- A-type La2O3, H interstitial adjacent to a substitutional Sr impurity at the La site (H(i)–Sr(La)), in its lowest form at each charge: r2SCAN meta-GGA (remark: the pair may not be bound; not checked against measurements) transition level above valence band (0/-2) 2.73 eV, pressure coefficient of the transition level's height above the valence band (0/-2) 2 meV/GPa, pressure coefficient of the transition level's depth below the conduction band (0/-2) 0 meV/GPa